HISS+SOC gives monoclinic Mg$_{2}$ScPd$_{2}$ intermetallic (#12) (-0.8% axial strain in the [001] direction) (remark: doubtful: it relaxed to a cell whose proportions differ from the given one's by over 8%) a density of states N(E) averaged over approximately E$_{F}$ ± 0.2 eV of 0.330 states/eV per atom, a strain-induced change in total energy of 0.332 meV per atom and a σ (uniaxial, tension positive) of -0.617 GPa.